First-principles data

According to rev-vdW-DF2, SrPt4In in F-43m has a cell volume per atom of 19.0 Å^3/atom.